DFT results

| Compound | Space group | Method | Energy of formation [eV per atom] |
|---|---|---|---|
| tetragonal PbGaAlO4 | P4/nbm | HSE06 hybrid DFT | -1.90 |